Simulation summary

At the r2SCAN+U level, KCoMnF7 (Imma) shows a magnetic moment of 0.60 Bohr magnetons per atom.

According to r2SCAN, NaSbO3 (Cmcm) has a magnetic moment of 0.00 Bohr magnetons per atom.

At the r2SCAN level, Mg4Zr5Ni6 (Amm2) shows a magnetic moment of 0.00 Bohr magnetons per atom.

According to r2SCAN, tetragonal Be$_{12}$Nb (I4/mmm) has a magnetic moment of 0.00 Bohr magnetons per atom.

At the r2SCAN+U level, CrVMoO6 (Cmmm) shows a magnetic moment of 0.56 Bohr magnetons per atom.

According to optB86b-vdW, MgZrPt2Sb2 (P-4m2) has a magnetic moment of 0.00 Bohr magnetons per atom.

At the r2SCAN+U level, KSrCrF6 (R3) (remark: the magnetic order is undecided) shows a magnetic moment of 0.33 Bohr magnetons per atom.

According to r2SCAN, NaCaYS3 (Imm2) has a magnetic moment of 0.00 Bohr magnetons per atom.